First-principles data

PBEsol predicts that the (11-20) surface of Sn2Ge3SeTe4 (R3m) (8.5 Å film) has an ionization potential of 4.58 eV.

r2SCAN+rVV10 gives an atomically thin sheet of trigonal ScTeI (#156) (4 layers thick) (remark: doubtful) an ionization potential of 3.65 eV.

HSE06 gives the (11-20) facet of trigonal MoZnInF₆ (#149) (film 8.2 angstroms in thickness) an ionization potential of 5.91 eV.

PBEsol predicts that the (100) surface of CsTiSeS2 (P-1) (5.4 Å film) has an ionization potential of 4.87 eV.

r2SCAN-L predicts that an atomically thin sheet of orthorhombic WSeTe (#59) (2 layers thick) has an ionization potential of 4.85 eV.

LDA gives the (11-20) facet of rhombohedral InGa₂B₂P₅ (#160) (film 7.3 angstroms in thickness) an ionization potential of 5.33 eV.

HSE06 gives the (110) facet of monoclinic Y₂NiF₈ (#12) (film 11.0 angstroms in thickness) an ionization potential of 7.78 eV.

LDA gives the (11-20) surface of Ba2Zn2SiSn (P-6m2) (9.0 Å film) an ionization potential of 2.81 eV.

PBEsol gives the (11-20) facet of rhombohedral ordered In₀.₂Ga₀.₈P (#160) (film 5.9 angstroms in thickness) an ionization potential of 5.37 eV.

HSE06 predicts that the (010) facet of cotunnite HfO₂ (film 4.9 angstroms in thickness) has an ionization potential of 8.54 eV.

r2SCAN gives the (11-20) facet of CuPt-ordered In₀.₅Ga₀.₅Sb (film 8.9 angstroms in thickness) an ionization potential of 4.79 eV.

PBEsol predicts that the (100) surface of Mg3MnO4 (I4/mmm) (6.4 Å film) (remark: not the ground state) has an ionization potential of 2.11 eV.